Computed values

compound & space group & method & modulus of rigidity [GPa] & tensile modulus [GPa] & experiment \\
\hline
Hf2RuAl3 & P63/mmc & DFT-PBEsol & 93 & 232 & - \\
Ti3Co5 & Cmmm & DFT-r2SCAN & 81 & 210 & - \\
LiIO3 & P63 & r²SCAN+U & 24 & 59 & shear modulus 22.53 GPa (hexagonal, 298 K, Hill average of single-crystal elastic constants), Young's modulus 55 GPa \\
Sc3MgN & Pm-3m & DFT-r2SCAN & 61 & 152 & - \\